First-principles data

TASK on r2SCAN geometries predicts that Si:In (Fd-3m, [In] = 3.9×10²⁰ cm⁻³, 0.781% of Si sites) (neutral dopants arranged periodically, fixed undoped r2SCAN cell, without spin-orbit interaction) (remark: not checked against measurements) has a VBM shift upon doping, with host-core alignment of 0.150 eV, an unfolded spectral weight of the valence band maximum of 81 %, an In character at the top of the valence band of 7.3 %, a ΔE_CBM (doped minus undoped, host cores aligned) of 0.027 eV, a spectral weight retained by the conduction band edge of 98 % and an In share of the CB edge of 0.6 %.

TASK on r2SCAN geometries gives Zn2SnO4 (P4122) with W at 3.1×10²¹ cm⁻³ on 25% of Sn sites (neutral dopants arranged periodically, fixed undoped r2SCAN cell, without spin-orbit interaction) (remark: not checked against measurements) a VBM shift upon doping, with host-core alignment of -0.028 eV, an unfolded spectral weight of the valence band maximum of 96 %, a W character at the top of the valence band of 0.4 %, an E_v(minority spin) − E_v(majority spin) of 0.014 eV, a ΔE_CBM (doped minus undoped, host cores aligned) of 0.268 eV and a spectral weight retained by the conduction band edge of 83 %.

LAK on r2SCAN geometries predicts that Ge:Zn (Fd-3m, [Zn] = 3.4×10²⁰ cm⁻³, 0.781% of Ge sites) (periodic arrangement of neutral dopant atoms, undoped bulk r2SCAN cell dimensions, without spin-orbit coupling, E_CBM evaluated at L) (remark: not checked against measurements) has a VBM shift upon doping, with host-core alignment of 0.144 eV, an unfolded spectral weight of the valence band maximum of 87 %, a Zn character at the top of the valence band of 3.6 %, a ΔE_CBM (doped minus undoped, host cores aligned) of 0.040 eV, a spectral weight retained by the conduction band edge of 97 % and a Zn share of the CB edge of 0.2 %.

HSE06 on r2SCAN+rVV10 geometries predicts that substitutionally doped 2H-MoTe2 (P63/mmc, O on Te, site fraction 6.25%, N_O = 1.6×10²¹ cm⁻³) (layered crystal in bulk form, neutral dopant superlattice, r2SCAN+rVV10 cell parameters of the undoped host, SOC excluded) (remark: not checked against measurements) has a VBM shift upon doping, with host-core alignment of 0.326 eV, an unfolded spectral weight of the valence band maximum of 62 %, an O character at the top of the valence band of 11 %, a ΔE_CBM (doped minus undoped, host cores aligned) of 0.133 eV, a spectral weight retained by the conduction band edge of 70 % and an O share of the CB edge of 0.7 %.

HSE06 on r2SCAN geometries predicts that bulk ZnSe (F-43m) in which P substitutes for 6.25% of the Se (N_P = 1.4×10²¹ cm⁻³) (neutral dopants arranged periodically, fixed undoped r2SCAN cell, without spin-orbit interaction) (remark: not checked against measurements) has a VBM shift upon doping, with host-core alignment of 0.214 eV, an unfolded spectral weight of the valence band maximum of 90 %, a P character at the top of the valence band of 12 %, a ΔE_CBM (doped minus undoped, host cores aligned) of 0.137 eV, a spectral weight retained by the conduction band edge of 99 % and a P share of the CB edge of 3.3 %.

r2SCAN gives bulk GaP (F-43m) in which 1.56% of the gallium sites are occupied by zinc (impurity density 3.9×10²⁰ cm⁻³) (neutral dopants arranged periodically, fixed undoped r2SCAN cell, without spin-orbit interaction) (remark: not checked against measurements) a VBM shift upon doping, with host-core alignment of 0.057 eV, an unfolded spectral weight of the valence band maximum of 96 %, a Zn character at the top of the valence band of 1.6 %, a ΔE_CBM (doped minus undoped, host cores aligned) of 0.031 eV, a spectral weight retained by the conduction band edge of 99 % and a Zn share of the CB edge of 0.4 %.

r2SCAN on r2SCAN+rVV10 geometries gives 2H-MoTe2 (P63/mmc) with Re on 3.12% of the Mo sites (4.1×10²⁰ cm⁻³) (bulk layered crystal, periodic array of neutral dopants, at the undoped r2SCAN+rVV10 lattice, site symmetry mm2, no spin-orbit coupling) (remark: not checked against measurements; another form is close in energy, and other methods may prefer it) a VBM shift upon doping, with host-core alignment of -0.014 eV, an unfolded spectral weight of the valence band maximum of 96 %, a Re character at the top of the valence band of 2.3 %, an E_v(minority spin) − E_v(majority spin) of 0.031 eV, a ΔE_CBM (doped minus undoped, host cores aligned) of -0.013 eV and a spectral weight retained by the conduction band edge of 89 %.

TASK on r2SCAN+rVV10 geometries predicts that 2H-phase MoS2 (P63/mmc) with 4.17% Os-for-Mo substitution (dopant concentration 7.7×10²⁰ cm⁻³) (layered bulk, q = 0 dopants in a periodic supercell, cell fixed at the host r2SCAN+rVV10 lattice, dopant site mm2, spin-orbit coupling not included) (remark: not checked against measurements) has a VBM shift upon doping, with host-core alignment of -0.076 eV, an unfolded spectral weight of the valence band maximum of 87 %, an Os character at the top of the valence band of 6.9 %, a ΔE_CBM (doped minus undoped, host cores aligned) of 0.013 eV, a spectral weight retained by the conduction band edge of 77 % and an Os share of the CB edge of 1.4 %.

LAK on r2SCAN geometries predicts that substitutionally F-doped MgZnO2 (Pmc21, 3.12% of O sites, 1.3×10²¹ cm⁻³) (ordered alloy, periodic array of neutral dopants, site beside 2 Mg and 2 Zn, at the undoped r2SCAN lattice, site symmetry m, no spin-orbit coupling) (remark: not checked against measurements; another form is close in energy, and other methods may prefer it) has a VBM shift upon doping, with host-core alignment of -0.039 eV, an unfolded spectral weight of the valence band maximum of 90 %, a F character at the top of the valence band of 0.0 %, a ΔE_CBM (doped minus undoped, host cores aligned) of -0.121 eV, a spectral weight retained by the conduction band edge of 98 % and a F share of the CB edge of 1.1 %.

r2SCAN predicts that InAlP2:Zn (P-4m2, [Zn] = 6.8×10²⁰ cm⁻³, 6.25% of In sites) (ordered alloy, periodically repeated neutral dopants, lattice constants fixed at the undoped r2SCAN values, no SOC) (remark: not checked against measurements) has a VBM shift upon doping, with host-core alignment of 0.071 eV, an unfolded spectral weight of the valence band maximum of 98 %, a Zn character at the top of the valence band of 2.2 %, a ΔE_CBM (doped minus undoped, host cores aligned) of 0.064 eV, a spectral weight retained by the conduction band edge of 100 % and a Zn share of the CB edge of 1.2 %.

r2SCAN on r2SCAN+rVV10 geometries gives 2H-phase MoTe2 (P63/mmc) with 1% Sb-for-Te substitution (dopant concentration 2.6×10²⁰ cm⁻³) (layered crystal in bulk form, neutral dopant superlattice, r2SCAN+rVV10 cell parameters of the undoped host, SOC excluded) (remark: not checked against measurements) a VBM shift upon doping, with host-core alignment of 0.034 eV, an unfolded spectral weight of the valence band maximum of 94 %, a Sb character at the top of the valence band of 3.0 %, a ΔE_CBM (doped minus undoped, host cores aligned) of 0.011 eV, a spectral weight retained by the conduction band edge of 99 % and a Sb share of the CB edge of 0.1 %.

LAK on r2SCAN geometries gives Zn2SnO4 (P4122) with Sb at 1.5×10²¹ cm⁻³ on 12.5% of Sn sites (neutral dopants arranged periodically, fixed undoped r2SCAN cell, without spin-orbit interaction) (remark: not checked against measurements) a VBM shift upon doping, with host-core alignment of -0.059 eV, an unfolded spectral weight of the valence band maximum of 99 %, a Sb character at the top of the valence band of 0.1 %, a ΔE_CBM (doped minus undoped, host cores aligned) of -0.156 eV, a spectral weight retained by the conduction band edge of 98 % and a Sb share of the CB edge of 6.0 %.

r2SCAN on r2SCAN+rVV10 geometries gives 2H-MoTe2 (P63/mmc) with Si on 2.08% of the Te sites (5.4×10²⁰ cm⁻³) (bulk layered crystal, periodic array of neutral dopants, at the undoped r2SCAN+rVV10 lattice, no spin-orbit coupling) (remark: not checked against measurements) a VBM shift upon doping, with host-core alignment of -0.018 eV, an unfolded spectral weight of the valence band maximum of 95 %, a Si character at the top of the valence band of 0.1 %, a ΔE_CBM (doped minus undoped, host cores aligned) of 0.002 eV, a spectral weight retained by the conduction band edge of 92 % and a Si share of the CB edge of 0.2 %.

LAK on r2SCAN geometries predicts that Mn-doped β-Ga2O3 (C2/m, 4.17% of Ga sites substituted, 1.6×10²¹ cm⁻³) (periodic supercell, dopant charge state q = 0, site next to 6 O, undoped r2SCAN cell parameters, site point group m, SOC not included) (remark: not checked against measurements; another form is close in energy, and other methods may prefer it) has a VBM shift upon doping, with host-core alignment of 0.003 eV, an unfolded spectral weight of the valence band maximum of 97 %, a Mn character at the top of the valence band of 4.8 %, an E_v(minority spin) − E_v(majority spin) of 0.022 eV, a ΔE_CBM (doped minus undoped, host cores aligned) of 0.105 eV and a spectral weight retained by the conduction band edge of 98 %.

HSE06 on r2SCAN geometries gives Si3Ge:Ti (P-4m2, [Ti] = 7.5×10²⁰ cm⁻³, 2.08% of Si sites) (ordered alloy, periodic array of neutral dopants, site beside 2 Si and 2 Ge, at the undoped r2SCAN lattice, no spin-orbit coupling) (remark: not checked against measurements) a VBM shift upon doping, with host-core alignment of -0.117 eV, an unfolded spectral weight of the valence band maximum of 91 %, a Ti character at the top of the valence band of 11 %, a ΔE_CBM (doped minus undoped, host cores aligned) of 0.054 eV, a spectral weight retained by the conduction band edge of 89 % and a Ti share of the CB edge of 1.7 %.

r2SCAN gives substitutionally Si-doped MgZnO2 (Pmc21, 12.5% of Zn sites, 2.6×10²¹ cm⁻³) (ordered alloy, charge-neutral dopants repeated periodically, cell at the pristine-host r2SCAN lattice, dopant site symmetry m (Cs), spin-orbit omitted) (remark: not checked against measurements; the host is distorted throughout the cell) a VBM shift upon doping, with host-core alignment of -0.129 eV, an unfolded spectral weight of the valence band maximum of 56 % and a Si character at the top of the valence band of 0.1 %.